- CaBeO$_2$ (P2$_1$2$_1$2$_1$, No. 19): r2SCAN incompressibility 147 GPa
- Heusler Zr$_2$TiAl: r2SCAN incompressibility 104 GPa
- NiGa$_2$Te$_4$ (P$\bar{3}$m1, No. 164): r²SCAN+rVV10 incompressibility 32 GPa
- nickel hexachlorostannate (P$\bar{3}$1c, No. 163): r²SCAN+rVV10 incompressibility 21 GPa